Calculations on the reaction Mo((CH3)3CN)2(N(CH3)2)2* → Mo((CH3)3CN)2(N(CH3)2)* + N(CH3)2* on Mo(110) precovered with 1.7 N(CH3)2 per nm² (1.75 nm² cell) with optB88-vdW//rev-vdW-DF2 (remark: the same calculation in rev-vdW-DF2 missed its lab check on clean surfaces' barriers) yield an activation energy from the adsorbed reactant of 0.32 eV, a transition-state energy relative to the gas-phase reactant of -3.93 eV and a transition-state energy relative to that on the clean surface, both referenced to the gas phase of 0.08 eV.
With rev-vdW-DF2, we obtain for CHNH2* dissociation to CNH2* + H* at the (10-15) surface of ruthenium (remark: this method missed its lab check) an activation energy from the adsorbed reactant of 0.24 eV.
With RPBE//rev-vdW-DF2, we obtain for the reaction Ta(HN(CH3)2)(N(CH3)2)3(NH)* → Ta(N(CH3)2)3(NH)* + HN(CH3)2* on N-terminated ε-TaN(10-11) an activation energy from the adsorbed reactant of 0.22 eV.
Calculations on the reaction H2O* → OH* + H* on Rh(111) with optB88-vdW//rev-vdW-DF2 (remark: the same calculation in rev-vdW-DF2 missed its lab check) yield an activation energy from the adsorbed reactant of 0.95 eV and a transition-state energy relative to the gas-phase reactant of 0.44 eV.
Calculations on CH3CH2OH* dissociation to CH3CHOH* + H* at the (111) surface of iridium with rev-vdW-DF2 (remark: this method missed its lab check) yield an activation energy from the adsorbed reactant of 0.66 eV and a transition-state energy relative to the gas-phase reactant of -0.12 eV.
Calculations on the reaction Ti(N(CH3)2)(Cp)* → Ti(Cp)* + N(CH3)2* on Si-terminated C54-TiSi2(111) with RPBE//rev-vdW-DF2 yield an activation energy from the adsorbed reactant of 0.24 eV.
With rev-vdW-DF2, we obtain for the reaction CoO(iPr-amd)* → Co(iPr-amd)* + O* on Co(0001) (iPr-amd: N,N'-diisopropylacetamidinate) (remark: this method missed its lab check; the saddle has no imaginary mode on a rigid slab; the barrier may be far too high, as the path may not begin at the reactant's lowest pose) an activation energy from the adsorbed reactant of 0.90 eV.
With RPBE//rev-vdW-DF2, we obtain for the reaction SiCl2F2* → SiClF2* + Cl* on Ni/Si-terminated NiSi(111) (remark: the reactant is unbound in this method, so this means little) an activation energy from the adsorbed reactant of 0.74 eV.
Calculations on N(CH3)3* dissociation to CH3N(CH2)CH3* + H* at the (111) surface of platinum with rev-vdW-DF2 (remark: this method missed its lab check) yield an activation energy from the adsorbed reactant of 0.74 eV and a transition-state energy relative to the gas-phase reactant of -0.67 eV.